Computed values

scandium aluminum tantalum oxide ScAlTa2O8 (No. 10), neutral vacancy on the O sublattice (next to 1 Al and 2 Ta), calculated in a cell of 24 atoms by HSE06 -> theoretical widest gap near the Fermi level 2.605 eV, theoretical gap between filled and empty levels 0.678 eV
CaY2Al9 intermetallic (No. 166), Lu-for-Y substitution, sublattice concentration 1/8 by HSE06 -> density of states within about 0.4 eV of the Fermi level 0.366 states/eV per atom
RhAuCuZn intermetallic (No. 216), (110) surface, 4.3 Å thick film by PBEsol -> density of states within about 0.2 eV of the Fermi level 0.558 states/eV per atom
Sr2Ir2InSi (P4mm), Ba substituting for Sr (9-fold site), 1 in 8 by r2SCAN -> lattice constant a 4.356 Å, lattice constant c 7.793 Å, mean distance from the doped site to its 9 nearest neighbours 3.501 Å, change in volume per atom 1.249 %
CdZn2SeTe2 (I-4m2), (100) surface, 10.7 Å film by TASK -> theoretical band gap 2.44 eV
MgTi2Sn intermetallic (No. 123), Au-for-Mg substitution, sublattice concentration 1/8 by HSE06 -> substitution energy -0.80 eV
calcium magnesium copper arsenide Ca2MgCu3As4 (No. 115), Zn-for-Cu substitution (4-fold site), sublattice concentration 1/12 by r2SCAN+rVV10 (remark: doubtful: it includes the strain energy of another functional's geometry) -> substitution energy 0.13 eV
BaGeAs (P-6m2), (11-20) surface, 13.7 Å film by LDA -> surface energy 0.44 J/m2
Fe8Al3 intermetallic (No. 166) by SevenNet-l3i5 (machine-learned potential) -> shear modulus (Hill average) 50.65 GPa, Young's modulus (Hill average) 136.3 GPa, elastic constant C11 260.4 GPa, elastic constant C12 100.9 GPa, elastic constant C13 77.89 GPa, elastic constant C33 289.5 GPa
YAuBi2 intermetallic (No. 123), neutral vacancy on the Bi sublattice, calculated in a cell of 32 atoms by r2SCAN -> density of states within about 0.4 eV of the Fermi level 0.429 states/eV per atom
Ti6MoCu intermetallic (No. 139), neutral vacancy on the Cu sublattice, 32 atoms per supercell, pure elements as reference by r2SCAN+SOC (remark: doubtful: it includes the strain energy of another functional's geometry) -> formation energy 1.78 eV
InGa5As6 (P-4m2), Zn substituting for Ga (site 3 of 3), 1 in 20 by LDA -> theoretical gap between filled and empty levels 0.000 eV